First-principles data

Compound; Space group; Case; Functional; Remark; Result
Si(110) surface with each topmost Si atom bonded to one H atom; -; etch step (*Si)(*SiH)2SiH + H2O(g) + H2O(g) → (*Si)(*SiH)SiH(OH) + *SiH2 + H2O(g) (H2O breaking the Si-Si chain bond, with a second H2O as the proton's relay), lateral cell size: 1.25 nm²; transition-state theory on rev-vdW-DF2//r2SCAN+rVV10; "r2SCAN+rVV10 missed its lab check on barriers; a lower path may exist"; "log10 of the forward rate constant (s⁻¹) at 25 °C, starting from the adsorbed reactant -20.6; log10 of the forward rate constant (s⁻¹) at 250 °C, starting from the adsorbed reactant -8.0; log10 of the forward rate constant (s⁻¹) at 600 °C, starting from the adsorbed reactant -1.5"
bare Ru(0001); -; "reaction MoCl5 → MoCl4* + Cl* at a full inhibitor layer of acetic acid (bound by AcOH → C2H3O2* + ½ H2; 7.6 per nm²), less one molecule per cell,, 1.57 nm² cell"; rev-vdW-DF2//r2SCAN+rVV10; "not checked against measurements; the inhibitors move aside, over an unknown barrier"; reaction energy before product desorption, relative to the separated reactants -1.76 eV
acetylacetone (enol) adsorbed on bare α-Al2O3(0001); -; coverage 0.73 per nm², intact; r2SCAN+rVV10; at best metastable, as a reacted form is lower in r2SCAN+rVV10; adsorption energy E_ads (negative = exothermic) -2.11 eV
a-HfO₂ (6.7 OH/nm²); -; "reaction O-[C4H12NSi]* + HfCl4 → O-HfCl3* + [C4H12NSi]Cl at a full inhibitor layer of bis(dimethylamino)dimethylsilane (bound by SiMe2(NMe2)2 + H* → SiC4H12N* + C2H7N; 1.7 per nm²), less one molecule per cell,, 1.19 nm² periodic slab model"; HSE06-D3(BJ)//r2SCAN+rVV10; "not checked against measurements; from a constrained structure, not a true saddle; one patch of a glass that a learned potential made; other bonds change too"; "apparent activation energy relative to the separated reactants -0.41 eV; E_TS − E_IS, with the adsorbed state as initial state (IS) 2.04 eV"
otherwise H-covered Si0.75Ge0.25(001)-2×1, strained to the lattice of Si (−1.0%); -; reaction SiH2Cl2(g) → SiH2Cl* + Cl* (dissociative adsorption) at the two atoms of one dimer (bare Si and bare Si), 2.36 nm² cell; RPBE//r2SCAN+rVV10; "r2SCAN+rVV10 missed its lab check on barriers; one random arrangement of the alloy"; "surface reaction barrier from the adsorbed reactant, E_act 0.10 eV; TS energy vs. separated reactants 0.23 eV; backward reaction barrier 1.84 eV; ΔE‡_overall, largest rise from any state to a subsequent one 0.23 eV"
a-InGaZnO₄ (6.9 OH/nm²); -; "surface O atom (bonded to Ga, and to Mo of the adsorbate; 0.3 Å above the adsorbate-free surface's top heavy atom) beside the adsorbed product of the step O-MoO2Cl* + H2O → O-MoO2(OH)* + HCl (earlier: MoO2Cl2 binds at O-H and loses Cl as HCl), coverage = 0.86/nm2"; r2SCAN on r2SCAN+rVV10 geometries; "one small patch, and a learned potential made the glass; the surface is metastable, as it has a lower form; the product may have lower forms"; "atoms-in-molecules (AIM) charge on O in the ground state -1.11 e; QTAIM charge of O in the presence of the core hole, including the hole's charge -0.68 e"
a-Al₃O₃N; -; reaction Al-N + H2O → Al-OH + H-N of one molecule with one Al-N bond, for a single site chosen for its low-energy transition state, bond length 1.87 Å, the Al under attack bound to 2 O and 2 N and the departing N to 4 Al, Al–N–Al angles to the bond 82°, 110° and 156°; r2SCAN+rVV10; a learned potential made the glass; ZPE of the transition state minus that of the free gas and the empty glass 0.00 eV
tetragonal (P42/nmc) ZrO2 with Ti on 6.25% of the cation sites; -; stress-free, one quasi-random Zr30Ti2O64 cell; r2SCAN meta-GGA; the same calculation in r2SCAN+rVV10 missed its lab check; energy above the polar orthorhombic phase (Pca2_1) 19.3 meV per formula unit
adsorbed COOH on Ir(111); -; -; rev-vdW-DF2; this method missed its lab check; E_f [H₂O(g)/CH₄(g)/H₂(g) reference] 1.02 eV
SiBr₃N(CH₃)₂* → N(CH₃)₂* + SiBr₃* on the Si-terminated TiSi(210) surface (b < c < a); -; -; harmonic transition-state theory on r2SCAN+rVV10//rev-vdW-DF2; the same calculation in rev-vdW-DF2 missed its lab check on barriers; "log10 of the forward rate coefficient in s⁻¹ at 200 °C -2.3; log10 of the forward rate coefficient in s⁻¹ at 300 °C 0.2; log10 of the forward rate coefficient in s⁻¹ at 400 °C 2.0; log10 k_b (s⁻¹ per site, unit coverages) at 300 °C -8.7; log10 of the reactive sticking probability at 300 °C -8.9"
tetragonal WSi₂; I4/mmm; C11b-type, under equal biaxial tensile strains in (110), zero stress normal to the plane; r2SCAN meta-GGA; -; "dilatation (V − V_0)/V_0 at ε_biaxial = 0.8% 1.3 %; dilatation (V − V_0)/V_0 at ε_biaxial = 2% 3.4 %; dilatation (V − V_0)/V_0 at ε_biaxial = 4% 6.8 %; dilatation (V − V_0)/V_0 at ε_biaxial = 6% 10.2 %; dilatation (V − V_0)/V_0 at ε_biaxial = 8% 13.8 %"
2H-WSe₂; P6₃/mmc; vacancy on the Se sublattice paired with a P atom occupying a Se lattice site, 2H polytype, at the measured lattice, charge -1, atom: W with 1 P at 2.42 Å and 4 Se at 2.51 to 2.53 Å, 2.4 Å from the defect; HSE06 ΔSCF on r2SCAN geometries; such values missed their lab check, which had only other elements; W 4f XPS chemical shift relative to the defect-free host -0.56 eV
ferroelectric orthorhombic ZrO₂; -; Ru atom occupying a Zr lattice site; r2SCAN with HSE06 band edges; such peaks were too low in GaN; luminescence band maximum for radiative capture of a hole by the defect with charge -1 2.04 eV
the gas-phase reaction [AlH2(vinyl)]2 → 2 AlH2(vinyl); -; -; r2SCAN-D4//PBE0-D3(BJ); not checked against measurements; ΔH_diss(298 K) 145.5 kJ mol⁻¹
HfCo2Si2; I4/mmm; r2SCAN structure; HSE06 + Boltzmann transport with a constant mean free path; not checked against measurements; "orbital contribution to the transverse MR ratio (3-axis avg., B·λ = 100 T·nm) 0.79 %; orbital contribution to the transverse MR ratio (3-axis avg., B·λ = 1000 T·nm) 30 %; ordinary (orbital) longitudinal magnetoresistance averaged over three axes at a field–mean-free-path product of 100 T nm 0.34 %; ordinary (orbital) longitudinal magnetoresistance averaged over three axes at a field–mean-free-path product of 1000 T nm 11 %"
gas-phase DEA reaction e⁻ + CoH → Co⁻ + H; -; -; CCSD(T)//ωB97X-D3(BJ); "not checked against measurements; spin-contaminated"; thermochemical threshold E_th(0 K) 1.64 eV